Calculated properties

Task: estimate the scalar-relativistic Hartree-Fock result for an isolated neutral Se–Se atom pair (lowest-energy state found, zero impact parameter, as a function of c.m. collision energy) (remark: not checked against measurements).
Answer: distance of closest approach (at 1 eV) 1.811 Å, distance of closest approach (at 3 eV) 1.723 Å, distance of closest approach (at 10 eV) 1.562 Å, distance of closest approach (at 30 eV) 1.351 Å, distance of closest approach (at 100 eV) 1.073 Å and distance of closest approach (at 300 eV) 0.826 Å

Task: estimate the scalar-relativistic CCSD(T) result for the H + Ru system (two neutral atoms in free space) (lowest-energy state found, zero impact parameter, as a function of c.m. collision energy) (remark: not checked against measurements).
Answer: distance of closest approach (at 1 eV) 1.105 Å, distance of closest approach (at 3 eV) 1.034 Å, distance of closest approach (at 10 eV) 0.890 Å, distance of closest approach (at 30 eV) 0.713 Å, distance of closest approach (at 100 eV) 0.512 Å and distance of closest approach (at 300 eV) 0.3423 Å

Q: What does scalar-relativistic PBE0 give for the Mo + Pt system (two neutral atoms in free space) (lowest-energy state found, zero impact parameter, as a function of c.m. collision energy) (remark: not checked against measurements)?
A: The distance of closest approach (at 300 eV) is 0.959 Å, the distance of closest approach (at 1000 eV) is 0.727 Å and the distance of closest approach (at 3000 eV) is 0.533 Å.

Q: What does scalar-relativistic ωB97M-V give for an isolated pair of neutral Be and La atoms (lowest electronic state found, head-on collision, by centre-of-mass energy) (remark: not checked against measurements)?
A: The distance of closest approach (at 1 eV) is 1.969 Å, the distance of closest approach (at 3 eV) is 1.752 Å, the distance of closest approach (at 10 eV) is 1.408 Å, the distance of closest approach (at 30 eV) is 1.141 Å, the distance of closest approach (at 100 eV) is 0.838 Å and the distance of closest approach (at 300 eV) is 0.598 Å.

Q: What does scalar-relativistic MP2 give for the K + Ba system (two neutral atoms in free space) (lowest-energy state found, zero impact parameter, as a function of c.m. collision energy) (remark: not checked against measurements)?
A: The distance of closest approach (at 1 eV) is 3.174 Å, the distance of closest approach (at 3 eV) is 2.482 Å, the distance of closest approach (at 10 eV) is 1.948 Å, the distance of closest approach (at 30 eV) is 1.566 Å, the distance of closest approach (at 100 eV) is 1.187 Å and the distance of closest approach (at 300 eV) is 0.881 Å.

Task: estimate the scalar-relativistic Hartree-Fock result for the Ne + Te system (two neutral atoms in free space) (lowest-energy state found, zero impact parameter, as a function of c.m. collision energy) (remark: not checked against measurements).
Answer: distance of closest approach (at 1 eV) 2.350 Å, distance of closest approach (at 3 eV) 1.970 Å, distance of closest approach (at 10 eV) 1.520 Å, distance of closest approach (at 30 eV) 1.242 Å, distance of closest approach (at 100 eV) 0.980 Å and distance of closest approach (at 300 eV) 0.742 Å

Task: estimate the scalar-relativistic CCSD(T) result for the Na + Ti system (two neutral atoms in free space) (lowest-energy state found, zero impact parameter, as a function of c.m. collision energy) (remark: not checked against measurements).
Answer: distance of closest approach (at 10 eV) 1.443 Å, distance of closest approach (at 30 eV) 1.172 Å, distance of closest approach (at 100 eV) 0.861 Å, distance of closest approach (at 300 eV) 0.607 Å, distance of closest approach (at 1000 eV) 0.4104 Å and distance of closest approach (at 3000 eV) 0.254 Å

Task: estimate the scalar-relativistic r²SCAN result for an isolated pair of neutral Cl and Ca atoms (lowest electronic state found, head-on collision, by centre-of-mass energy) (remark: not checked against measurements).
Answer: distance of closest approach (at 1 eV) 1.745 Å, distance of closest approach (at 3 eV) 1.676 Å, distance of closest approach (at 10 eV) 1.513 Å, distance of closest approach (at 30 eV) 1.269 Å, distance of closest approach (at 100 eV) 0.959 Å and distance of closest approach (at 300 eV) 0.712 Å

Task: estimate the scalar-relativistic LDA result for an isolated pair of neutral V and Pt atoms (lowest electronic state found, head-on collision, by centre-of-mass energy) (remark: not checked against measurements; lacks spin-orbit coupling, which matters here).
Answer: distance of closest approach (at 1 eV) 1.583 Å, distance of closest approach (at 3 eV) 1.540 Å, distance of closest approach (at 10 eV) 1.436 Å, distance of closest approach (at 30 eV) 1.281 Å and distance of closest approach (at 100 eV) 1.064 Å

Q: What does scalar-relativistic CCSD(T) give for the Nb + Ta system (two neutral atoms in free space) (lowest-energy state found, zero impact parameter, as a function of c.m. collision energy) (remark: not checked against measurements)?
A: The distance of closest approach (at 300 eV) is 0.932 Å, the distance of closest approach (at 1000 eV) is 0.702 Å and the distance of closest approach (at 3000 eV) is 0.519 Å.

Q: What does scalar-relativistic Hartree-Fock give for the Ru + Ag system (two neutral atoms in free space) (lowest-energy state found, zero impact parameter, as a function of c.m. collision energy) (remark: not checked against measurements)?
A: The distance of closest approach (at 1000 eV) is 0.698 Å and the distance of closest approach (at 3000 eV) is 0.4987 Å.

Task: estimate the scalar-relativistic r²SCAN result for the Ar + Fe system (two neutral atoms in free space) (lowest-energy state found, zero impact parameter, as a function of c.m. collision energy) (remark: not checked against measurements).
Answer: distance of closest approach (at 1000 eV) 0.4835 Å and distance of closest approach (at 3000 eV) 0.3241 Å

Q: What does scalar-relativistic MP2 give for an isolated pair of neutral C and Br atoms (lowest electronic state found, head-on collision, by centre-of-mass energy) (remark: not checked against measurements)?
A: The distance of closest approach (at 1 eV) is 1.373 Å, the distance of closest approach (at 3 eV) is 1.319 Å, the distance of closest approach (at 10 eV) is 1.200 Å, the distance of closest approach (at 30 eV) is 1.035 Å, the distance of closest approach (at 100 eV) is 0.807 Å and the distance of closest approach (at 300 eV) is 0.578 Å.

Task: estimate the scalar-relativistic ωB97M-V result for the Y + Au system (two neutral atoms in free space) (lowest-energy state found, zero impact parameter, as a function of c.m. collision energy) (remark: not checked against measurements).
Answer: distance of closest approach (at 1 eV) 1.989 Å, distance of closest approach (at 3 eV) 1.895 Å, distance of closest approach (at 10 eV) 1.704 Å, distance of closest approach (at 30 eV) 1.471 Å, distance of closest approach (at 100 eV) 1.200 Å and distance of closest approach (at 300 eV) 0.963 Å

Task: estimate the scalar-relativistic r²SCAN result for an isolated pair of neutral Ca and Se atoms (lowest electronic state found, head-on collision, by centre-of-mass energy) (remark: not checked against measurements).
Answer: distance of closest approach (at 1000 eV) 0.535 Å and distance of closest approach (at 3000 eV) 0.3666 Å

Task: estimate the scalar-relativistic PBE0 result for the Ca + Kr system (two neutral atoms in free space) (lowest-energy state found, zero impact parameter, as a function of c.m. collision energy) (remark: not checked against measurements).
Answer: distance of closest approach (at 1000 eV) 0.545 Å and distance of closest approach (at 3000 eV) 0.3755 Å

Task: estimate the scalar-relativistic MP2 result for the C + Pb system (two neutral atoms in free space) (lowest-energy state found, zero impact parameter, as a function of c.m. collision energy) (remark: not checked against measurements; lacks spin-orbit coupling, which matters here).
Answer: distance of closest approach (at 1 eV) 1.551 Å, distance of closest approach (at 3 eV) 1.480 Å, distance of closest approach (at 10 eV) 1.333 Å, distance of closest approach (at 30 eV) 1.141 Å and distance of closest approach (at 100 eV) 0.894 Å

Task: estimate the scalar-relativistic MP2 result for the Mo + Ta system (two neutral atoms in free space) (lowest-energy state found, zero impact parameter, as a function of c.m. collision energy) (remark: not checked against measurements; lacks spin-orbit coupling, which matters here; less sure, as one determinant describes the pair poorly; far from CCSD(T), as second order isn't enough).
Answer: distance of closest approach (at 1 eV) 1.579 Å, distance of closest approach (at 3 eV) 1.549 Å, distance of closest approach (at 10 eV) 1.471 Å and distance of closest approach (at 30 eV) 1.339 Å

Task: estimate the scalar-relativistic PBE0 result for the Rh + Sb system (two neutral atoms in free space) (lowest-energy state found, zero impact parameter, as a function of c.m. collision energy) (remark: not checked against measurements).
Answer: distance of closest approach (at 1000 eV) 0.711 Å and distance of closest approach (at 3000 eV) 0.514 Å